Calculated properties

DFT-r2SCAN gives an O atom (neighbours Ga at 1.92 Å (which has 5 O), Zn at 1.97 Å (3 O), In at 2.30 Å (5 O), In at 2.37 Å (6 O); 3.67 Å from the defect) at an O vacancy (charge +2; the missing O was bonded to 1 In, 1 Ga and 1 Zn; nearest metals Zn at 2.3 Å, Zn at 2.8 Å, Ga at 3.0 Å, Ga at 3.0 Å and In at 3.2 Å) in a-InGaZnO4 (cooling rate 3 K/ps) (remark: not checked against measurements; a learned potential made the glass; without the cell's charged background, about 0.2 eV higher per unit of positive charge; with the core hole its sign may differ) an initial-state oxygen 1s core-electron binding energy minus its mean value in the film without defects of 0.78 eV and a ΔEB(O 1s, initial state) with respect to the same site in the defect-free cell of 0.75 eV.